ωB97M-V/SMD//B3LYP-D4 with no outer waters predicts that [PbF4]²⁻ in aqueous solution (seesaw geometry, singlet state) has a lowest Wiberg bond order from Pb to F of 0.29 and a highest Wiberg bond order from Pb to F of 0.39.